Calculated properties

compound & symmetry & functional & remark & top optical phonon [cm⁻¹] \\
\hline
BeZn2SeTe2 & P3m1 & GGA-PBEsol & without LO-TO splitting & 511 \\
Ge2 Si1 Ti6 & P-62m & GGA-PBEsol & without LO-TO splitting & 470 \\